IrGa2Ge [#63]
functional: r²SCAN
mean atomic volume: 16.3 Å³/atom

CaCu5P2 [#71]
functional: r²SCAN
mean atomic volume: 14.2 Å³/atom

Hf2ZrPd4Sb4 [#121]
functional: HSE
theoretical energy band gap: 0.94 eV

Rh2GeAs [#11]
functional: r²SCAN
D(EF): 0.17 per eV per atom

La3Zn22 [#141]
functional: r²SCAN
Fermi-level DOS projected onto La 5d orbitals (per eV per La atom): 0.78
Fermi-level DOS projected onto La 4f orbitals (per eV per La atom): 0.10
Fermi-level DOS projected onto Zn 3d orbitals (per eV per Zn atom): 0.006

CaMg6Ni6 [#71]
functional: r²SCAN
ħω_p: 4.19 eV
rms electron group velocity at EF: 4.32 ×10⁵ m/s
ρ·λ: 12.8 ×10⁻¹⁶ Ω m²
plasma frequency along the direction where it is lowest: 3.53 eV
maximum plasma frequency: 5.20 eV
product of bulk resistivity and mean free path (ρ0λ) along the optimal axis: 8.98 ×10⁻¹⁶ Ω m²

WNi5Zn4 [#123]
functional: r²SCAN
remark: metallic, and in good metals electrons carry most of the heat
B/G: 2.22
longitudinal wave velocity: 5.40 km s⁻¹
S-wave velocity VS: 2.86 km s⁻¹
Debye velocity: 3.20 km s⁻¹
Debye temperature: 418 K
lower limit of lattice thermal conductivity: 1.2 W/(m·K)

C12H18O5 [#7]
functional: r2SCAN+rVV10
theoretical energy band gap: 3.37 eV